Calculated properties

At the DFT-PBEsol level, Pb substituting for Al in AlGaAsSb (space group R3m) (1 out of 7) shows a ΔE_sub of 1.3 eV.

According to PET-OMat-S (machine-learned potential), NiPtGeSi (space group P4mm) has a volume of 14 Å³ per atom.

At the DFT-PBEsol level, neutral Mo on the Ir site in PtIrMo₆ (space group Pm3̄) (calculated in a cell of 32 atoms) shows an average nearest-neighbor outward relaxation at the defect site of 0.008 angstrom and a maximum displacement of a host atom from its unrelaxed position of 0.013 angstrom.

According to SevenNet-0 (machine-learned potential), Mg4SnGeSi2N8 (space group P1) has a modulus of rigidity (Hill average) of 77.27 GPa, a modulus of elasticity (Hill average) of 197.7 GPa, a maximum zone-centre phonon frequency ω_max of the modelled cell of 838.2 cm-1, an energy of mixing ΔE_mix (reference states: Mg₂GeSiN₄ and Mg₂SnSiN₄, both in space group P21) of 4.456 meV/atom, a ν_VRH of 0.280 and a polycrystalline longitudinal sound velocity of 7.985 km/s.

At the DFT-PBEsol level, CoFe₂(010) surface (space group Fmmm) (7.9-Å-thick slab) shows an E_vac − EF of 5.0 eV.

At the DFT-PBE level, neutral Te on the Se site (site 1 of 2) in Mo₃WSe₂Te₆ (space group P3m1) (calculated in a cell of 36 atoms) shows a computed maximum gap around the Fermi energy of 0.398 eV and a computed highest occupied to lowest unoccupied eigenvalue gap of 0.398 eV.

According to vdW-DF-cx, ZnCd₂S₂Se(100) surface (space group I4̄m2) (8.1-Å-thick slab) (remark: doubtful: it includes the strain energy of another functional's geometry) has a surface energy σ of 0.5 J m⁻².

According to DFT-r2SCAN, a (100)-oriented film of ordered NiGe₀.₅Si₀.₅ (about 9 Å thick, with palladium in place of the outermost germanium) has a DOS within ~0.2 eV of EF of 0.486 states/eV per atom.

According to DFT-PBEsol, the neutral Zn vacancy in BiZnK (space group P4/nmm) (24 atoms per supercell, pure elements as reference) (remark: doubtful) has an E_f of 0.6 eV.

According to DFT-PBE, Cu6SeS5 (space group P3m1) has a cell length a of 3.831 angstrom and a cell parameter along the c axis of 16.73 angstrom.

According to PBE0@PBE, a sheet of 3R-MoS2 (space group R3m) (1 layer) has an electron affinity (EA) of 3.5 eV. Measurements on MoS2 (P63/mmc) find an electron affinity of 4 eV.

At the SevenNet-0 (machine-learned potential) level, the neutral Se vacancy (next to 2 Bi and 4 Sc) in a sheet of Sc₃BiSe₂Te₃S (20 atoms per supercell, pure elements as reference) shows an E_f of 2.1 eV.